[r2SCAN-D4/SMD//B3LYP-D4] H2O2/H3O⁺ oxidation of the Si-Si bond in the silicon cluster model SiH2(SiH3)-SiH3, in water, 3 additional explicit water molecules, 1 M preassociated etchant, single-step oxidation (remark: this method missed its lab check; another saddle is lower in this method): Δ‡G at 25 °C (greatest increase from the reactants or any preceding local minimum) = 95.9 kJ mol⁻¹, lg(k/s⁻¹) per bond from Eyring theory at 25 °C and c(preassociated etchant) = 1 mol/L = -4.0
[ωB97M-V/SMD//B3LYP-D4 with no outer waters] aqueous [Ti(NH2OH)(H2O)5]³⁺ ion, octahedral, doublet, ligand bound by 1 O on N, protonated at amine N; ligand, in any protonation state: hydroxylamine: Wiberg bond order from Ti to the ligand's O on N = 0.73, min. Ti–O(aqua) Wiberg bond order (WBO) = 0.34, greatest Ti–O_w Wiberg index among the water ligands = 0.41
[HSE06] c-Si, Ni–Zn complex (Ni_i–Zn_Si), global-minimum configuration found for each charge state (remark: the spin is unsure): defect relaxation volume for q = 0 = 6.0 Å^3, slope of the defect formation energy versus biaxial strain in the (001) plane (tensile positive) for charge state 0 = -46 meV/%, strain sensitivity of the defect formation energy under [110] uniaxial tensile stress, signed minimum over orientations (q = 0) = -52 meV/%, strain derivative of the defect formation energy for uniaxial stress along [110] (tensile strain positive), charge state 0, maximum over defect orientations = 9 meV/%
[HSE06 on r2SCAN+rVV10 geometries] WS2 6-layer with stacking sequence AbA/BcB/AbA/CaC/AbA/BcB, anion positions in capital letters, lowest atomic plane first (remark: not checked against measurements): CBM weight on layer 5 from the bottom = 0.00 %, CBM weight on layer 6 from the bottom = 0.00 %
[RPBE-D3//r2SCAN+rVV10] iPrOH adsorbed on bare GaAs(110), coverage 0.74 per nm², intact (remark: the same calculation in r2SCAN+rVV10 missed its lab check): binding energy to the surface (negative if bound) = -0.84 eV
[rev-vdW-DF2] CH3 on Si-terminated C54 TiSi2(111) with a preadsorbed titanium density of 17.6 × 10¹⁴ atoms/cm², in-plane cell area 1.36 nm² (remark: this method missed its lab check on clean surfaces; the program warned about an electronic state): ΔE_ads (negative for stable adsorption) = -2.83 eV, change in E_ads with respect to the pristine surface (positive = less strongly bound) = -0.65 eV
[PBEsol + a Boltzmann size-effect model] TaIr intermetallic (Pmma, No. 51), single-crystalline, (100) top surface, in-plane current with I ⟂ [010], specularity parameter p = 0 at all surfaces (remark: not checked against measurements; its bulk resistivity comes from a calculation that missed its lab check; the lattice has imaginary phonons at 295 K in one or more functionals): thin-film resistivity at 295 K and 5 nm thickness = 32.1 μΩ cm, thin-film resistivity at 295 K and 10 nm thickness = 28.9 μΩ cm, thin-film resistivity at 295 K and 20 nm thickness = 27.4 μΩ cm
[HSE06 on r2SCAN geometries] AlP (space group F-43m) doped with 3.8×10²⁰ cm⁻³ Si occupying 1.56% of the Al sublattice, periodically repeated neutral dopants, lattice constants fixed at the undoped r2SCAN values, no SOC (remark: not checked against measurements): free-electron count per dopant = 1, calculated forbidden energy gap of the dopant-free host = 2.286 eV
[ωB97M-V/SMD//B3LYP-D4] wet-chemical oxidation of the silicon–germanium bond in SiF3–Ge(SiH3)3 (SiGe cluster model) by aqueous peracetic acid, multistep oxidation in 1 M etchant with 3 extra explicit solvent waters (remark: this method missed its lab check): G_rel of the product complex (25 °C, reference: infinitely separated reactants) = -429.0 kJ mol⁻¹
[r2SCAN+rVV10] (0001) surface of β-Si3N4 bearing 6.0 NH2 and 6.0 NH per square nanometer, band of the bend of NH bonded to two Si (mixed with the antisymmetric Si-N stretch of NH bonded to two Si; the 2nd highest in wavenumber of 3 such; one mode per cell) at the reacting site after the step N-H* + B2H6 → N-B2H5* + H2, in-plane cell area of 1.5 nm² (remark: not checked against measurements; the product may have lower forms): infrared intensity per cell for polarization perpendicular to the surface = 11 km/mol
[harmonic transition-state theory on RPBE//rev-vdW-DF2] RuCl4* → RuCl3* + Cl* on Ru/Si-terminated CsCl-type RuSi(110) with 4.1 I/nm² preadsorbed, in-plane cell area 0.97 nm² (remark: the saddle has no imaginary mode on a rigid slab; the layer rearranges into a higher form than its reference, and a lower one may exist; may be too fast, as any rise to the separated fragments isn't counted): log₁₀ of the reaction probability per gas-surface collision at 300 °C, without blocking by the layer = -8.4
[HSE06 on r2SCAN geometries] amorphous In-Ga-Zn oxide (In:Ga:Zn = 3:1:2), O atom (bonded to 1 In, 1 Ga and 2 Zn; 2.83 Å from the defect) at an O vacancy with one H 3.6 Å away (charge -1; as H on metal; the missing O was bonded to 3 In and 1 Ga; the metals nearest to the vacant site are Zn at 1.5 Å, Ga at 1.6 Å, In at 2.5 Å, Zn at 2.8 Å and Zn at 3.5 Å) (remark: such values missed their lab check; a learned potential made the glass; it may ionize in a larger cell; metals trap two of the electrons, and in HSE06 such forms are almost never as stable as charge +1): ¹⁷O QCC (C_Q) = -2.21 MHz
[binary-encounter-Bethe (BEB) theory on G0W0 levels//ωB97X-D3(BJ)] gaseous GaCl2(NiPr2), name: dichloro(diisopropylamido)gallium (remark: this method missed its lab check): σ_max (total electron-impact ionization) = 28.8 Å²
[HSE06] zinc-blende InP (F-43m), Si on In's site next to a vacancy of In, charge -1, spin 1/2, about C1 symmetry, nucleus: In with 4 P at 2.54 to 2.61 Å, 2.55 Å from the atom with the most spin: ∫(ρ↑ − ρ↓) dV over the atom's Voronoi cell = 0.005 electrons, atomic s spin population ρ_s (PAW sphere) = -0.004 electrons, p contribution to the site's PAW-sphere spin magnetisation = -0.004 electrons, N_d↑ − N_d↓ in the atom's PAW sphere = 0.009 electrons
[HSE06+D3(BJ)] a Mo vacancy near the interface of amorphous HfO2 on monolayer MoS2, 3.0 Å into the monolayer MoS2 from interface 1, at a site bonded to 6 S, Fermi level at the VBM of monolayer MoS2, against bcc Mo (remark: one site in one model; includes a wider rearrangement of the stack; not converged with the cell's size; a hybrid's energy for a metal is a doubtful reference; not checked against measurements): ΔH_f (q = +4) = 4.09 eV, ΔH_f (q = +2) = 5.01 eV
[LAK on r2SCAN geometries] In2O3 with an amorphous structure, O atom (bonded to 3 In; 3.34 Å from the defect) at interstitial H (charge -1; as a hydroxyl; nearest metals In at 2.4 Å, In at 2.6 Å, In at 2.6 Å, In at 2.9 Å and In at 2.9 Å) (remark: such values missed their lab check; a learned potential made the glass; it may ionize in a larger cell; metals trap two of the electrons, and in HSE06 such forms are almost never as stable as charge +1; includes a lasting rearrangement of the glass): ¹⁷O QCC (C_Q) = 3.88 MHz